Relaxed structures from a DFT study of Fe on Sn's site in Zn2SnO4 (P4122)

They can include metastable forms and reference structures, such as a clean host or a free molecule. Learned potentials proposed many of the starting structures, and made any amorphous part.

A periodic cell (FeO64Sn15Zn32, charge +2, net moment 4 μB), relaxed in HSE06 with forces of up to 0.10 eV/Å left:
112
Lattice="6.133 6.133 -8.6148 6.133 -6.133 -8.6148 -6.133 6.133 -8.6148" pbc="T T T"
O 6.071 4.583 -23.664
Zn 4.713 6.127 -23.661
O 4.556 3.2 -21.629
O 4.565 6.062 -21.6
Sn 3.073 4.68 -21.538
Zn 6.149 4.749 -21.542
O 7.731 3.206 -21.45
O 2.949 4.534 -19.472
Sn 7.589 3.078 -19.393
O 6.21 4.559 -19.436
O 6.222 1.571 -19.312
O 9.084 1.592 -19.288
O 2.926 7.718 -19.295
O 2.974 1.559 -19.118
Zn 4.585 4.585 -18.317
O 7.725 0.088 -17.279
O 4.382 0.197 -17.257
Zn 6.12 1.418 -17.258
O 1.643 2.814 -17.27
O 7.709 2.942 -17.33
O 1.581 6.199 -17.284
O 1.6 9.083 -17.329
O 10.786 0.125 -17.201
O 1.763 0.191 -17.217
Fe 3.079 1.41 -17.227
Zn 0.052 1.476 -17.211
Sn 9.199 1.48 -17.236
O 4.4 2.837 -17.185
O 4.563 6.201 -17.185
Zn 0.007 7.518 -17.229
Sn 3.073 7.576 -17.233
Zn 1.553 4.602 -16.132
O 3.157 1.547 -15.346
O -0.077 1.559 -15.192
O 6.017 1.555 -15.189
O 9.337 1.578 -15.182
O 3.22 7.722 -15.173
Zn 4.726 -0.004 -15.059
Sn -1.463 3.084 -15.081
Sn 4.652 3.06 -15.129
O 6.034 4.534 -15.069
Zn -1.385 6.148 -15.077
Zn 4.758 6.136 -15.083
O -0.059 7.708 -15.128
Sn -1.419 9.202 -15.083
O 3.236 -1.57 -14.985
O 9.36 -1.56 -14.993
O 3.19 4.533 -14.995
O -0.079 4.555 -15.035
Zn 1.553 1.547 -14.025
Zn 7.657 1.54 -14.015
Zn 1.569 7.681 -14.004
O 4.527 3.167 -13.069
O 4.579 -2.933 -13.007
O 4.568 -0.07 -12.979
O -1.589 3.199 -13.028
O 4.578 6.043 -12.972
O -1.582 6.063 -12.959
Sn 3.081 -1.444 -12.919
Zn 6.134 -1.403 -12.912
O 1.588 -0.068 -12.901
O 7.702 -0.095 -12.881
Sn 3.07 4.68 -12.931
Zn 6.14 4.728 -12.945
Zn 0.001 4.756 -12.924
O 1.582 6.054 -12.875
O 7.748 -2.978 -12.781
O 1.583 3.192 -12.846
O 7.7 3.202 -12.846
Zn 4.578 7.673 -11.855
Zn -1.555 1.558 -11.841
Zn 4.572 1.554 -11.843
Zn -1.523 7.681 -11.828
O 2.939 -1.578 -10.867
O 2.94 4.546 -10.87
O -3.213 4.557 -10.869
O 6.238 -1.609 -10.784
Zn 1.392 0.011 -10.775
Zn 7.513 0.004 -10.771
Sn 1.44 3.065 -10.775
Sn 7.571 3.058 -10.778
O 0.072 4.575 -10.807
O 6.236 4.582 -10.803
Zn 1.414 6.13 -10.776
Sn 7.629 -3.068 -10.727
O 0.071 1.576 -10.727
O 2.931 1.59 -10.682
O 6.204 1.571 -10.721
O 6.237 -4.594 -10.623
Zn 4.581 -1.526 -9.692
Zn -1.577 4.548 -9.735
Zn 4.597 4.556 -9.717
O 1.579 0.086 -8.675
O 1.59 2.94 -8.716
O 4.564 0.087 -8.564
Zn 0.006 1.386 -8.627
Sn 3.071 1.456 -8.621
O 4.562 -3.192 -8.524
O 4.556 2.948 -8.527
O -1.587 2.951 -8.526
Zn 1.546 -1.53 -7.556
Zn 1.558 4.576 -7.552
Zn -4.536 4.559 -7.507
O 3.216 1.6 -6.559
O -0.059 1.57 -6.519
Sn -1.42 3.061 -6.463
O 3.191 -1.577 -6.374
O -0.077 4.579 -6.437
Zn 1.571 1.544 -5.404
Sn 3.06 -1.445 -4.32
O 1.576 -0.062 -4.24
Zn 1.448 -0.017 -2.157

A periodic cell (FeO64Sn15Zn32, charge +4), relaxed in HSE06 with forces of up to 0.18 eV/Å left:
112
Lattice="6.133 6.133 -8.6148 6.133 -6.133 -8.6148 -6.133 6.133 -8.6148" pbc="T T T"
Zn 4.703 6.123 -23.694
O 6.058 4.562 -23.619
O 4.545 3.187 -21.613
O 4.556 6.054 -21.582
Zn 6.115 4.713 -21.508
O 7.73 3.191 -21.439
Zn 4.567 7.688 -20.455
O 2.936 4.546 -19.477
Sn 7.596 3.066 -19.378
O 6.205 4.542 -19.415
O 6.209 1.561 -19.308
O 9.073 1.569 -19.295
O 2.919 7.751 -19.29
O 2.964 1.523 -19.142
Zn 4.563 4.649 -18.351
Fe 3.17 1.58 -17.385
O 7.713 0.058 -17.292
O 4.469 0.245 -17.279
Zn 6.155 1.362 -17.266
O 1.696 2.871 -17.348
O 7.679 2.899 -17.315
O 1.582 6.216 -17.284
O 1.588 9.085 -17.318
O 10.757 0.108 -17.177
Sn 9.209 1.427 -17.234
Zn 0.014 1.521 -17.191
O 4.569 6.216 -17.171
Zn 0.01 7.54 -17.233
Sn 3.08 7.597 -17.234
O 4.389 2.879 -17.108
O 1.955 0.385 -16.618
Zn 1.553 4.558 -16.179
Zn 1.574 10.504 -15.97
O 2.663 1.102 -15.618
Zn 4.699 -0.061 -15.154
O 5.944 1.541 -15.186
O 9.287 1.597 -15.173
O 3.22 7.715 -15.168
O -0.151 1.58 -15.128
Sn -1.488 3.086 -15.078
Sn 4.802 3.176 -15.116
O 6.12 4.627 -15.066
Zn -1.374 6.139 -15.089
Zn 4.763 6.186 -15.061
O -0.056 7.711 -15.131
Sn -1.448 9.191 -15.066
O 3.242 -1.603 -14.968
O 6.058 -1.551 -15.047
O 9.343 -1.59 -14.983
O 3.2 4.451 -15.012
O -0.072 4.552 -15.031
Zn 7.667 1.545 -13.992
Zn 1.565 7.661 -13.994
Zn 1.305 1.518 -13.869
O 4.536 -0.05 -13.052
O 4.544 3.147 -13.093
O 4.585 -2.936 -13.005
O -1.595 3.222 -13.009
O 4.569 6.028 -12.987
O -1.566 6.063 -12.985
Sn 3.085 -1.458 -12.899
Zn 6.124 -1.379 -12.93
Sn 9.197 -1.449 -12.931
O 1.563 -0.11 -12.856
O 7.69 -0.079 -12.874
Sn 3.072 4.647 -12.942
Zn 0.002 4.728 -12.928
Zn 6.149 4.76 -12.921
O 1.584 6.025 -12.882
O 7.739 -2.955 -12.792
O 1.574 3.177 -12.832
O 7.69 3.225 -12.841
Zn 4.577 1.534 -11.853
Zn -1.498 7.669 -11.87
Zn 4.597 7.667 -11.841
O 2.941 -1.592 -10.853
O 2.947 4.528 -10.884
O 6.204 -1.56 -10.821
Zn 1.391 0.004 -10.767
Zn 7.515 0.027 -10.777
Sn 1.443 3.064 -10.762
Sn 7.566 3.093 -10.77
O -3.245 4.628 -10.849
O 0.072 4.58 -10.829
O 6.232 4.623 -10.791
Zn 1.443 6.118 -10.779
O 6.264 -4.595 -10.655
Sn 7.577 -3.036 -10.748
O 0.067 1.575 -10.72
O 2.938 1.585 -10.691
O 6.202 1.596 -10.714
Zn 4.581 -1.539 -9.685
Zn -1.568 4.612 -9.714
Zn 4.583 4.595 -9.679
O 1.595 0.085 -8.696
O 1.592 2.926 -8.713
O 4.586 0.082 -8.558
Zn 0.018 1.4 -8.628
Sn 3.086 1.455 -8.637
O 4.539 -3.191 -8.525
O 4.572 2.936 -8.521
O -1.594 2.971 -8.526
Zn 1.615 -1.527 -7.588
Zn 1.566 4.562 -7.545
O 3.224 1.576 -6.574
O -0.043 1.579 -6.538
Sn -1.407 3.053 -6.459
O 3.208 -1.556 -6.371
Zn 1.584 1.581 -5.425
Sn 3.063 -1.437 -4.317
O 1.586 -0.05 -4.303
Zn 1.395 0.041 -2.32

A periodic cell (FeO64Sn15Zn32, charge +4, net moment 4 μB), relaxed in HSE06 with forces of up to 0.13 eV/Å left:
112
Lattice="6.133 6.133 -8.6148 6.133 -6.133 -8.6148 -6.133 6.133 -8.6148" pbc="T T T"
Zn 4.708 6.129 -23.697
O 6.054 4.563 -23.621
O 4.545 3.196 -21.605
O 4.556 6.062 -21.584
Zn 6.113 4.727 -21.497
O 7.74 3.197 -21.446
Zn 4.559 7.685 -20.451
O 2.937 4.543 -19.481
Sn 7.601 3.064 -19.383
O 6.225 4.553 -19.412
O 6.223 1.576 -19.318
O 9.09 1.584 -19.29
O 2.903 7.736 -19.284
O 2.949 1.518 -19.177
Zn 4.581 4.638 -18.37
Fe 3.179 1.561 -17.392
O 1.74 2.842 -17.355
O 7.704 0.075 -17.284
O 4.401 0.273 -17.31
Zn 6.167 1.381 -17.264
O 7.707 2.928 -17.318
O 1.537 6.207 -17.274
O 1.545 9.023 -17.303
O 10.746 0.108 -17.179
Sn 9.203 1.436 -17.235
O 4.567 6.191 -17.176
Zn 0.033 7.59 -17.217
Sn 3.08 7.55 -17.237
O 4.421 2.881 -17.113
O 1.924 0.359 -16.586
Zn 1.547 4.553 -16.149
Zn 1.571 10.413 -15.913
O 2.604 1.071 -15.625
O 5.941 1.551 -15.182
O 9.287 1.61 -15.181
O 3.22 7.709 -15.177
Zn 4.745 -0.053 -15.103
O -0.148 1.589 -15.136
Sn -1.489 3.089 -15.07
Sn 4.813 3.19 -15.116
O 6.127 4.635 -15.067
Zn 4.775 6.191 -15.055
O -0.05 7.718 -15.122
O 9.346 -1.592 -14.989
O 3.197 4.442 -15.007
O -0.076 4.55 -15.04
Zn -1.344 6.153 -15.023
Sn -1.44 9.193 -15.046
Zn 7.672 1.546 -14.001
Zn 1.579 7.659 -13.976
Zn 1.229 1.531 -13.802
O 4.544 3.158 -13.09
O 4.59 -2.934 -13.013
O 4.54 -0.056 -13.036
O -1.607 3.209 -13.005
O 4.574 6.033 -12.99
O -1.568 6.056 -12.951
Sn 3.086 -1.458 -12.905
Zn 6.129 -1.391 -12.939
Sn 9.195 -1.434 -12.932
O 1.566 -0.104 -12.86
O 7.683 -0.079 -12.885
Zn 0.003 4.744 -12.92
Sn 3.074 4.659 -12.935
Zn 6.146 4.759 -12.924
O 1.591 6.028 -12.884
O 7.746 -2.955 -12.817
O 1.565 3.189 -12.827
O 7.686 3.225 -12.846
Zn 4.562 1.541 -11.86
Zn -1.473 7.677 -11.868
Zn 4.588 7.674 -11.847
O 2.947 -1.579 -10.855
O 2.948 4.536 -10.877
Sn 7.59 -3.046 -10.775
O 6.22 -1.577 -10.814
Zn 1.404 0.009 -10.768
Zn 7.493 0.024 -10.797
Sn 1.43 3.084 -10.761
Sn 7.557 3.075 -10.785
O -3.263 4.603 -10.844
O 0.066 4.585 -10.803
O 6.239 4.614 -10.783
Zn 1.419 6.134 -10.787
O 0.075 1.576 -10.722
O 2.934 1.606 -10.682
O 6.184 1.585 -10.71
O 6.265 -4.587 -10.65
Zn -1.584 4.557 -9.756
Zn 4.594 -1.584 -9.732
Zn 4.584 4.61 -9.688
O 1.643 0.092 -8.68
O 1.586 2.946 -8.709
Zn 6.107 -4.613 -8.595
O 4.619 0.097 -8.596
Zn 0.011 1.396 -8.636
Sn 3.072 1.511 -8.633
O 4.551 -3.181 -8.526
O -1.616 2.95 -8.537
O 4.602 2.917 -8.519
Zn 1.624 -1.533 -7.581
Zn 1.568 4.589 -7.545
O -0.037 1.581 -6.553
O 3.241 1.572 -6.58
Sn -1.409 3.046 -6.465
O -0.082 4.578 -6.457
O 3.225 -1.534 -6.381
O -2.887 4.524 -6.36
Zn 1.587 1.573 -5.433
Sn 3.069 -1.439 -4.318
O 1.588 -0.057 -4.309
Zn 1.381 0.04 -2.33

A periodic cell (FeO64Sn15Zn32, charge -4), relaxed in HSE06 with forces of up to 0.16 eV/Å left:
112
Lattice="6.133 6.133 -8.6148 6.133 -6.133 -8.6148 -6.133 6.133 -8.6148" pbc="T T T"
Zn 4.746 6.137 -23.701
O 6.063 4.566 -23.64
O 4.549 3.206 -21.628
O 4.555 6.068 -21.596
Zn 6.13 4.759 -21.543
O 7.714 3.207 -21.448
Zn 4.567 7.693 -20.465
O 2.937 4.575 -19.479
O 6.213 1.576 -19.369
Sn 7.571 3.075 -19.384
O 6.203 4.572 -19.444
O 2.921 1.571 -19.283
O 9.067 1.592 -19.296
O 2.922 7.712 -19.296
Zn 4.569 4.537 -18.284
O 1.604 0.085 -17.279
O 7.692 0.088 -17.296
Zn 6 1.383 -17.283
O 1.564 2.937 -17.299
O 7.722 2.948 -17.333
O 1.565 6.211 -17.28
O 1.575 9.064 -17.326
O 4.52 0.086 -17.186
O 10.697 0.089 -17.17
Zn 0.125 1.383 -17.181
Sn 9.194 1.45 -17.233
Fe 3.062 1.495 -17.233
O 4.558 2.937 -17.165
O 4.559 6.209 -17.186
Sn 3.064 7.579 -17.23
Zn 1.553 4.537 -16.182
Zn 7.655 4.572 -16.15
Zn 4.636 0.024 -15.183
O 3.201 1.572 -15.182
O 9.323 1.592 -15.169
O 3.201 7.711 -15.166
O -0.09 1.576 -15.096
O 6.049 1.569 -15.139
Sn 4.636 3.033 -15.139
Sn -1.448 3.075 -15.081
Zn -1.392 6.14 -15.072
Zn 4.742 6.12 -15.084
O -0.074 7.708 -15.128
Sn -1.441 9.209 -15.075
O 6.047 -1.563 -15.023
O 9.324 -1.578 -14.991
O 6.033 4.548 -15.028
O -0.08 4.573 -15.022
O 3.185 4.577 -14.988
Zn 1.605 1.555 -14.064
Zn 7.646 1.555 -14.025
Zn 1.555 7.692 -13.999
O 4.547 -2.935 -13.012
O 4.559 -0.074 -12.975
O -1.592 3.207 -13.017
O 4.537 3.206 -13.031
O -1.581 6.07 -12.975
O 4.554 6.069 -12.974
Sn 3.067 -1.435 -12.922
Zn 6.13 -1.381 -12.925
Sn 9.192 -1.441 -12.923
O 1.571 -0.062 -12.876
O 7.702 -0.063 -12.877
Sn 3.065 4.691 -12.931
Zn -0.008 4.758 -12.923
Zn 6.125 4.75 -12.927
O 1.569 6.066 -12.869
O 7.72 -2.925 -12.817
O 1.575 3.207 -12.838
O 7.707 3.198 -12.841
Zn 4.571 1.562 -11.873
Zn -1.615 7.688 -11.786
O 2.935 -1.574 -10.86
O -3.194 4.52 -10.877
O 2.933 4.555 -10.862
O 6.223 -1.585 -10.824
Zn 1.381 0.006 -10.778
Zn 7.514 -0.013 -10.766
Sn 1.429 3.079 -10.778
Sn 7.561 3.069 -10.776
O 0.059 4.568 -10.826
O 6.208 4.571 -10.829
Zn 1.377 6.138 -10.764
O 6.206 -4.565 -10.712
Sn 7.618 -3.102 -10.709
O 0.065 1.575 -10.721
O 2.923 1.589 -10.679
O 6.193 1.568 -10.724
Zn -4.648 6.157 -10.667
Zn 4.602 -1.562 -9.701
Zn 4.595 4.608 -9.695
Zn -1.582 4.655 -9.659
O 1.565 0.077 -8.669
O 1.577 2.94 -8.71
O 4.56 0.075 -8.567
Zn -0.01 1.389 -8.617
Sn 3.065 1.448 -8.614
Zn 6.133 1.389 -8.617
O 4.534 -3.185 -8.518
O -1.584 2.933 -8.527
O 4.549 2.942 -8.528
Zn -4.561 4.653 -7.577
Zn 1.528 4.606 -7.542
O 3.2 1.587 -6.552
O -0.068 1.568 -6.511
Sn -1.438 3.067 -6.463
O 3.188 -1.574 -6.376
O -2.948 4.52 -6.359
Zn 1.552 1.563 -5.359
Sn 3.055 -1.436 -4.314
O 1.564 -0.075 -4.26
Zn -1.523 1.556 -3.212

A periodic cell (FeO64Sn15Zn32, charge +3, net moment 3 μB), relaxed in HSE06 with forces of up to 0.16 eV/Å left:
112
Lattice="6.133 6.133 -8.6148 6.133 -6.133 -8.6148 -6.133 6.133 -8.6148" pbc="T T T"
Zn 4.71 6.129 -23.7
O 6.049 4.561 -23.625
O 4.538 3.194 -21.609
O 4.557 6.058 -21.587
Zn 6.114 4.72 -21.504
O 7.735 3.191 -21.445
Zn 4.565 7.686 -20.459
O 2.931 4.567 -19.475
Sn 7.591 3.057 -19.385
O 6.217 4.548 -19.41
O 6.225 1.566 -19.336
O 9.082 1.576 -19.291
O 2.913 7.743 -19.28
O 2.943 1.536 -19.172
Zn 4.575 4.611 -18.368
O 7.715 0.058 -17.29
Zn 6.129 1.328 -17.285
Fe 3.143 1.587 -17.329
O 1.688 2.872 -17.341
O 7.699 2.917 -17.324
O 1.563 6.216 -17.264
O 1.572 9.056 -17.304
O 10.747 0.109 -17.18
O 4.451 0.217 -17.244
Sn 9.198 1.435 -17.234
Zn -0.013 1.532 -17.204
O 4.568 6.209 -17.194
Zn 0.01 7.572 -17.231
Sn 3.088 7.6 -17.236
O 4.408 2.89 -17.123
O 1.94 0.371 -16.572
Zn 1.542 4.526 -16.148
Zn 1.571 10.491 -15.947
O 2.642 1.065 -15.559
Zn 4.709 -0.064 -15.19
O 5.959 1.558 -15.169
O 9.284 1.604 -15.179
O 3.227 7.698 -15.179
O -0.157 1.587 -15.132
Sn -1.496 3.086 -15.071
Sn 4.815 3.173 -15.128
O 6.117 4.636 -15.073
Zn -1.355 6.145 -15.055
O -0.047 7.718 -15.138
O 3.209 4.45 -15.014
O -0.079 4.548 -15.038
Zn 4.765 6.184 -15.048
Sn -1.439 9.19 -15.047
Zn 7.655 1.552 -14.01
Zn 1.571 7.661 -13.979
Zn 1.297 1.519 -13.87
O 4.548 3.154 -13.095
O 4.586 -2.942 -12.996
O 4.535 -0.06 -13.05
O -1.608 3.208 -13.008
O 4.574 6.029 -12.984
O -1.571 6.066 -12.964
Sn 3.08 -1.456 -12.901
Zn 6.126 -1.373 -12.939
Sn 9.194 -1.434 -12.929
O 1.56 -0.108 -12.861
O 7.691 -0.071 -12.889
Zn -0.004 4.75 -12.922
Sn 3.075 4.651 -12.943
Zn 6.15 4.766 -12.917
O 1.594 6.022 -12.895
O 7.741 -2.947 -12.813
O 1.577 3.176 -12.841
O 7.689 3.231 -12.843
Zn 4.575 1.53 -11.871
Zn -1.53 7.67 -11.825
O 2.939 -1.581 -10.851
O 2.95 4.522 -10.883
Sn 7.604 -3.054 -10.763
O 6.228 -1.572 -10.813
Zn 1.392 0 -10.782
Zn 7.506 0.026 -10.806
Sn 1.433 3.07 -10.777
Sn 7.564 3.089 -10.781
O -3.247 4.605 -10.847
O 0.076 4.57 -10.813
O 6.253 4.63 -10.777
Zn 1.419 6.125 -10.793
O 6.258 -4.586 -10.653
O 0.074 1.569 -10.72
O 2.937 1.593 -10.685
O 6.201 1.597 -10.715
Zn 4.595 -1.566 -9.718
Zn 4.591 4.619 -9.694
Zn -1.569 4.656 -9.711
O 1.601 0.094 -8.678
O 1.585 2.921 -8.709
O 4.597 0.094 -8.593
Zn 0.013 1.423 -8.633
Sn 3.087 1.481 -8.64
O 4.539 -3.181 -8.524
O 4.594 2.926 -8.529
O -1.579 2.95 -8.53
Zn 1.616 -1.551 -7.582
Zn 1.563 4.582 -7.54
O 3.23 1.583 -6.585
O -0.038 1.572 -6.543
O 3.209 -1.547 -6.38
Sn -1.404 3.042 -6.443
O 3.212 4.539 -6.375
O -0.078 4.565 -6.442
O -2.9 4.482 -6.346
Zn 1.592 1.579 -5.422
Sn 3.074 -1.434 -4.319
O 1.589 -0.053 -4.307
Zn -1.535 1.534 -3.213
Zn 1.427 0.066 -2.314

A periodic cell (FeO64Sn15Zn32, charge +3, net moment 3 μB), relaxed in HSE06 with forces of up to 0.13 eV/Å left:
112
Lattice="6.133 6.133 -8.6148 6.133 -6.133 -8.6148 -6.133 6.133 -8.6148" pbc="T T T"
Zn 4.707 6.123 -23.698
O 6.054 4.562 -23.624
O 4.545 3.196 -21.622
O 4.556 6.06 -21.584
Zn 6.112 4.719 -21.508
O 7.74 3.193 -21.446
Zn 4.558 7.689 -20.454
O 2.941 4.528 -19.481
Sn 7.597 3.065 -19.383
O 6.211 4.545 -19.421
O 6.223 1.571 -19.322
O 9.083 1.578 -19.29
O 2.917 7.746 -19.29
O 2.962 1.516 -19.166
Zn 4.577 4.667 -18.369
Fe 3.178 1.567 -17.387
O 7.707 0.068 -17.284
O 4.409 0.268 -17.289
Zn 6.17 1.368 -17.267
O 1.74 2.838 -17.349
O 7.7 2.921 -17.321
O 1.592 6.192 -17.29
O 1.593 9.062 -17.317
O 10.743 0.109 -17.181
Sn 9.201 1.438 -17.232
O 4.572 6.204 -17.166
Zn 0.006 7.51 -17.23
Sn 3.081 7.571 -17.237
O 4.417 2.88 -17.111
O 1.928 0.362 -16.591
Zn 1.559 4.584 -16.152
Zn 1.569 10.408 -15.924
O 2.606 1.08 -15.619
O 5.947 1.55 -15.177
O 9.286 1.602 -15.177
O 3.225 7.714 -15.172
Zn 4.739 -0.059 -15.12
O -0.149 1.584 -15.135
Sn -1.493 3.089 -15.075
Sn 4.821 3.186 -15.108
O 6.13 4.635 -15.063
Zn -1.356 6.14 -15.091
Zn 4.776 6.191 -15.062
O -0.047 7.72 -15.124
Sn -1.445 9.19 -15.076
O 3.243 -1.605 -14.967
O 9.343 -1.582 -14.982
O 3.206 4.433 -15.002
O -0.067 4.538 -15.043
Zn 7.675 1.55 -13.987
Zn 1.571 7.66 -13.989
Zn 1.233 1.533 -13.803
O 4.55 3.158 -13.085
O 4.59 -2.932 -13.004
O 4.536 -0.049 -13.039
O -1.604 3.21 -13.01
O 4.575 6.033 -12.988
O -1.567 6.058 -12.975
Sn 3.084 -1.455 -12.899
Zn 6.124 -1.373 -12.932
Sn 9.196 -1.437 -12.931
O 1.561 -0.106 -12.863
O 7.688 -0.079 -12.876
Zn 0 4.747 -12.928
Sn 3.074 4.657 -12.933
Zn 6.15 4.763 -12.913
O 1.593 6.029 -12.891
O 7.74 -2.956 -12.809
O 1.569 3.189 -12.826
O 7.688 3.23 -12.836
Zn -1.459 7.676 -11.897
Zn 4.571 1.54 -11.844
Zn 4.585 7.674 -11.845
O 2.941 -1.585 -10.857
O 2.945 4.539 -10.881
O -3.254 4.623 -10.851
Sn 7.582 -3.04 -10.772
O 6.213 -1.574 -10.804
Zn 1.391 0.005 -10.761
Zn 7.502 0.026 -10.775
Sn 1.436 3.078 -10.753
Sn 7.56 3.085 -10.765
O 0.068 4.581 -10.807
O 6.237 4.622 -10.779
Zn 1.423 6.125 -10.791
O 0.07 1.579 -10.737
O 2.931 1.597 -10.693
O 6.2 1.595 -10.723
O 6.271 -4.586 -10.65
Zn 4.575 -1.529 -9.684
Zn -1.581 4.56 -9.746
Zn 4.578 4.591 -9.675
O 1.593 0.094 -8.695
O 1.592 2.932 -8.71
Zn 6.097 -4.613 -8.596
O 4.574 0.082 -8.567
Zn 0.019 1.395 -8.631
Sn 3.089 1.457 -8.636
O 4.548 -3.188 -8.526
O 4.565 2.946 -8.522
O -1.597 2.963 -8.525
Zn 1.626 -1.516 -7.598
Zn 1.577 4.565 -7.552
O 3.224 1.584 -6.571
O -0.042 1.587 -6.532
Sn -1.407 3.054 -6.459
O -0.074 4.58 -6.451
O 3.205 -1.559 -6.375
Zn 1.591 1.577 -5.435
Sn 3.069 -1.435 -4.322
O 1.588 -0.049 -4.306
Zn 1.387 0.037 -2.327

A periodic cell (FeO64Sn15Zn32, charge +2, net moment 2 μB), relaxed in HSE06:
112
Lattice="6.133 6.133 -8.6148 6.133 -6.133 -8.6148 -6.133 6.133 -8.6148" pbc="T T T"
Zn 4.726 6.128 -23.694
O 4.548 3.191 -21.62
O 4.554 6.046 -21.59
O 7.725 3.203 -21.451
Zn 6.134 4.746 -21.543
Zn 4.565 7.679 -20.474
O 2.929 4.556 -19.471
Sn 7.589 3.062 -19.391
O 6.209 4.551 -19.429
O 6.216 1.568 -19.324
O 9.076 1.581 -19.292
O 2.911 7.731 -19.286
O 2.982 1.574 -19.117
Zn 4.574 4.538 -18.344
O 7.678 0.076 -17.283
Zn 6.108 1.411 -17.256
O 1.698 2.854 -17.289
O 7.705 2.924 -17.329
O 1.58 6.216 -17.257
O 1.573 9.094 -17.322
O 10.709 0.076 -17.186
O 1.747 0.209 -17.222
O 4.374 0.21 -17.248
Zn 0.013 1.411 -17.214
Sn 9.194 1.431 -17.234
Fe 3.061 1.451 -17.234
O 4.425 2.854 -17.179
O 4.546 6.218 -17.212
Sn 3.06 7.634 -17.235
Zn 7.673 4.56 -16.156
Zn 1.549 4.54 -16.126
O 3.14 1.576 -15.352
O 6.003 1.558 -15.172
O 9.311 1.581 -15.176
O 3.212 7.73 -15.183
Zn 4.707 0.006 -15.076
O -0.094 1.569 -15.145
Sn -1.467 3.062 -15.078
Sn 4.647 3.063 -15.121
O 6.02 4.547 -15.073
Zn -1.387 6.135 -15.066
Zn 4.737 6.141 -15.052
O -0.065 7.701 -15.147
Sn -1.431 9.194 -15.065
O 3.224 -1.566 -14.985
O 6.042 -1.551 -15.048
O -0.088 4.551 -15.04
O 3.193 4.557 -14.998
O -0.067 10.7 -15.047
Zn 1.522 1.543 -14.034
Zn 7.649 1.543 -14.025
Zn 1.556 7.679 -13.995
O 4.513 3.169 -13.059
O 4.566 -2.928 -13.006
O 4.555 -0.069 -12.981
O -1.603 3.203 -13.018
O 4.562 6.047 -12.966
O -1.587 6.063 -12.96
Sn 9.193 -1.452 -12.928
Sn 3.068 -1.443 -12.914
Zn 6.128 -1.395 -12.909
O 1.576 -0.07 -12.893
O 7.693 -0.086 -12.886
Zn -0.013 4.746 -12.926
Sn 3.062 4.681 -12.925
Zn 6.126 4.737 -12.945
O 1.568 6.046 -12.879
O 7.741 -2.964 -12.795
O 1.574 3.191 -12.849
O 7.689 3.206 -12.847
Zn 4.56 1.55 -11.846
Zn -1.533 7.676 -11.82
O 2.928 -1.576 -10.858
O 2.918 4.529 -10.863
O -3.235 4.567 -10.869
O 6.235 -1.586 -10.78
Zn 1.376 0.001 -10.788
Zn 7.518 0.008 -10.799
Sn 1.42 3.061 -10.789
Sn 7.553 3.069 -10.789
O 0.055 4.567 -10.807
O 6.213 4.582 -10.805
Zn 1.394 6.128 -10.774
O 6.251 -4.575 -10.682
Sn 7.608 -3.07 -10.732
O 0.054 1.567 -10.706
O 2.911 1.582 -10.672
O 6.197 1.57 -10.705
Zn 4.581 -1.573 -9.698
Zn -1.594 4.605 -9.735
Zn 4.574 4.588 -9.7
O 1.552 0.077 -8.66
O 1.559 2.908 -8.708
O 4.568 0.076 -8.579
Zn 0.003 1.423 -8.62
Sn 3.062 1.444 -8.62
Zn 6.12 1.42 -8.619
O 4.549 -3.209 -8.525
O 4.56 2.91 -8.531
O -1.584 2.96 -8.531
Zn -4.551 4.606 -7.504
Zn 1.547 4.589 -7.539
O 3.209 1.582 -6.567
O -0.076 1.571 -6.535
O 3.193 -1.576 -6.381
Sn -1.431 3.07 -6.448
O 3.203 4.529 -6.376
Zn 1.562 1.55 -5.393
Sn 3.054 -1.443 -4.325
O 1.567 -0.069 -4.258
Zn -1.528 1.543 -3.213
Zn 1.415 0.006 -2.164
